DFT results

## ordered CuIn0.5Al0.5Se1.5S0.5 [P1]
HISS results
cell volume per atom: 22 Å³/atom